DFT results

Q: What does r²SCAN+SOC give for the (10$\bar{1}$0) surface of Zr$_6$CN$_2$ (space group #162) (4.9 Å film)?
A: The vacuum work function is 3.03 eV.